Computed values

| Crystal | Symmetry | Case | Method | Remark | Result |
|---|---|---|---|---|---|
| AuCl3 | P21/c | +1% biaxial strain in the (001) plane, other dimensions held | rev-vdW-DF2 | doubtful | hole conductivity effective mass (directional harmonic mean) 1.998 m_e |
| CdPb4S2Se3 | R3m | under an applied pressure of 2 GPa | PBEsol | doubtful: the gap is so narrow that the bands may be inverted | hole conductivity effective mass (directional harmonic mean) 0.190 m_e |
| WOBr2I2 | P-1 | P-1 order with 71% unlike pairs | r2SCAN+rVV10 | doubtful | hole conductivity effective mass (directional harmonic mean) 0.710 m_e |
| Cd2HgS2Se | Imm2 | - | vdW-DF | doubtful: the gap is so narrow that the bands may be inverted | hole conductivity effective mass (directional harmonic mean) 0.112 m_e |
| Cs2TlCl5 | I4mm | +0.75% uniaxial strain along [110] | HLE16 | - | hole conductivity effective mass (directional harmonic mean) 3.563 m_e |
| Pt3NiO8 | P-3m1 | (0001) in-plane biaxial strain of +2.25% | r2SCAN | - | hole conductivity effective mass (directional harmonic mean) 2.558 m_e |
| C6H4ClNO | P21 | under biaxial strain of +2% in the (100) plane, other dimensions fixed | mTASK | doubtful | hole conductivity effective mass (directional harmonic mean) 4.575 m_e |
| YOBr | P4/nmm | on the lattice of SbOBr | optB88-vdW | - | hole conductivity effective mass (directional harmonic mean) 0.985 m_e |
| RbMgAgTe2 | Cmme | - | r2SCAN | - | hole conductivity effective mass (directional harmonic mean) 0.643 m_e |
| PbAgLiK2O4 | Cm | in the unit cell of K2NaLiPbO4 | PBEsol | doubtful: the gap is so narrow that the bands may be inverted | hole conductivity effective mass (directional harmonic mean) 4.665 m_e |
| wolframite-type WMgO4 | - | (001) in-plane biaxial strain of +1% | r2SCAN+rVV10 | doubtful | hole conductivity effective mass (directional harmonic mean) 2.509 m_e |
| NbTa2PO10 | Cm | - | PBEsol | doubtful | hole conductivity effective mass (directional harmonic mean) 1.704 m_e |
| CaAsP2 | P-1 | - | TASK | - | hole conductivity effective mass (directional harmonic mean) 0.509 m_e |
| AlLaP2O6 | R-3m | under an applied pressure of 10 GPa | mTASK | doubtful | hole conductivity effective mass (directional harmonic mean) 2.627 m_e |
| PH4Br | P4/nmm | - | GLLB-SC | - | hole conductivity effective mass (directional harmonic mean) 2.652 m_e |
| Be4CsAs3 | P4/mmm | -1.5% strain applied along the [001] axis | PBEsol | - | hole conductivity effective mass (directional harmonic mean) 0.241 m_e; strain-induced change in total energy 0.911 meV/atom; uniaxial stress (tension positive) -1.038 GPa |
| C34H44 | P-1 | at 1 GPa | rVV10 | doubtful: the cell isn't fully relaxed | hole conductivity effective mass (directional harmonic mean) 6.283 m_e |
| KPH | P1 | +1.5% strain applied along the [100] axis | PBEsol | doubtful | hole conductivity effective mass (directional harmonic mean) 2.343 m_e |
| Zr2SnSSe5 | P3m1 | - | r2SCAN+D3(BJ) | - | hole conductivity effective mass (directional harmonic mean) 0.315 m_e |
| Bi4Sr4K2RbCs | I4mm | (001) in-plane biaxial strain of +1.6% | GLLB-SC | - | hole conductivity effective mass (directional harmonic mean) 0.972 m_e |
| Ga2CaSe2Te2 | Cccm | under biaxial strain of +3.6% in the (001) plane, other dimensions fixed | PBEsol | - | hole conductivity effective mass (directional harmonic mean) 0.554 m_e; strain-induced change in total energy 18.60 meV/atom; direction-averaged in-plane stress σip (positive for tension) 2.760 GPa |
| MgCdZn2S4 | I-42m | +0.75% biaxial strain in the (001) plane | r2SCAN | - | hole conductivity effective mass (directional harmonic mean) 0.487 m_e; strain-induced change in total energy 0.484 meV/atom; direction-averaged in-plane stress σip (positive for tension) 0.530 GPa |
| Bi4Se7S | Cm | -2.4% strain applied along the [010] axis | rev-vdW-DF2 | - | hole conductivity effective mass (directional harmonic mean) 0.236 m_e; strain-induced change in total energy 2.900 meV/atom; uniaxial stress (tension positive) -1.403 GPa |
| Ga2CuLiSe2S2 | C2 | - | PBEsol | - | hole conductivity effective mass (directional harmonic mean) 0.407 m_e |
| C4H10Se | P21 | - | mTASK | - | hole conductivity effective mass (directional harmonic mean) 5.831 m_e |
| CS2 | P42/mnm | at 0.5 GPa | r2SCAN | doubtful | hole conductivity effective mass (directional harmonic mean) 1.017 m_e |
| Na2SiAsP | Ima2 | - | LAK | - | hole conductivity effective mass (directional harmonic mean) 1.212 m_e |
| Al4Se4BrClI2 | P1 | in the unit cell of Al4Te4BrClI2 | rev-vdW-DF2 | doubtful | hole conductivity effective mass (directional harmonic mean) 1.002 m_e |
| Al2PbCaO5 | Cm | - | PBEsol | - | hole conductivity effective mass (directional harmonic mean) 1.473 m_e; median ħω of optical transitions 6.871 eV |
| C9H5N | P-1 | at 1.5 GPa | HSE06+D3(BJ) | doubtful | hole conductivity effective mass (directional harmonic mean) 3.471 m_e |
| InGa2AlSb4 | P-42m | - | r2SCAN | - | hole conductivity effective mass (directional harmonic mean) 0.088 m_e; arithmetic mean of the Voigt and Reuss shear moduli 29.77 GPa; VRH Young's modulus 74.91 GPa; elastic stiffness c11 79.46 GPa; elastic stiffness c12 37.18 GPa |
| BiLiOSe | P4/nmm | - | r2SCAN | - | hole conductivity effective mass (directional harmonic mean) 0.746 m_e |